Simulation summary

Calculations on a neutral lanthanum-site vacancy in orthorhombic ScLaO3 (40-atom host supercell, chemical potentials taken from the elemental phases) with SevenNet-0 (machine-learned potential) yield a formation enthalpy of 12.0 eV.

With PET-MAD-S 1.6 (machine-learned potential), we obtain for a neutral niobium-site vacancy (site 1 of 4) in Nb5TaC6 in P-6 (36-atom host supercell, chemical potentials taken from the elemental phases) a formation enthalpy of 4.4 eV.

Calculations on a neutral tungsten-site vacancy (site 1 of 2) in W2VN3 in Amm2 (30-atom host supercell, chemical potentials taken from the elemental phases) with vdW-DF-cx (remark: doubtful: it includes the strain energy of another functional's geometry) yield a formation enthalpy of -1.8 eV.

Calculations on a neutral tin interstitial in SnO2 in P42/nmc (supercell of 24 atoms, under tin-rich conditions) with PBE yield a formation enthalpy of 7.7 eV.

Calculations on a neutral C vacancy (next to 2 Si) in PbSi3C4 in Pmm2 (32-atom cell, from the pure elements) with PET-OMat-S+D3(BJ) (machine-learned potential) yield a formation enthalpy of 0.3 eV.

With PBE, we obtain for a neutral aluminum-site vacancy (next to 8 Al and 4 Cu) in Al3Cu in P4/mmm (supercell of 32 atoms, under copper-rich conditions) a formation enthalpy of 0.9 eV.

Calculations on a neutral Ge vacancy in GeSi3 in P3m1 (under -1.5% of biaxial strain in the (0001) plane, 36-atom cell, Si-rich) with PET-OMat-S (machine-learned potential) yield a formation enthalpy of 3.2 eV.

Calculations on a neutral oxygen-site vacancy (site 1 of 5) in LaP3O9 in C2221 (26-atom host supercell, chemical potentials taken from the elemental phases) with r2SCAN yield a formation enthalpy of 4.3 eV.

Calculations on neutral xenon in an interstitial position in Sn3Si3N8 in Pm (28-atom host supercell, chemical potentials taken from the elemental phases) with r2SCAN yield a formation enthalpy of 4.2 eV.

With PBEsol, we obtain for a neutral nitrogen-site vacancy (site 4 of 4) in ZrHf5N6 in P2/m (24-atom host supercell, chemical potentials taken from the elemental phases) a formation enthalpy of 3.5 eV.

With r2SCAN, we obtain for a neutral zinc-site vacancy (site 2 of 2) in ZnHg2Te3 in P1 (24-atom host supercell, chemical potentials taken from the elemental phases) a formation enthalpy of 2.1 eV.

Calculations on a neutral W vacancy in vacancy-ordered double perovskite Rb2WCl6 in Fm-3m (36-atom cell, from the pure elements) with PBE (remark: doubtful: it includes the strain energy of another functional's geometry) yield a formation enthalpy of 2.9 eV.